First-principles data

We ran DFT-HSE06 on WNbRuNi in P1̄ and found that its theoretical electronic band gap is 0.0 eV.
We ran PBEsol+DMFT on Sc₂HfVO in P4/mmm (in the Sc₂HfNbO lattice) and found that its theoretical electronic band gap is 0.0 eV.
We ran HISS+SOC on SrLaNaSSe₂ in Cmcm and found that its theoretical electronic band gap is 2.8 eV.
When Pb₃Zn₂SeSTe₃ in Cm is calculated with WC, the theoretical electronic band gap is 0.4 eV.